[PET-MAD-S 1.6 (machine-learned potential)] Pb7S2Se5 (C2/m): heat of formation = -0.7 eV per atom
[PBE] La2PbSnS6 (I4/m): heat of formation = -1.1 eV per atom
[PBE+D3(BJ)] InTe (P-6m2) (remark: without LO-TO splitting): highest-frequency Γ mode without LO–TO splitting = 204 1/cm
[PW91] tetragonal HfTaCN (P4/mmm, tetragonal): cell volume per atom = 11 Å3/atom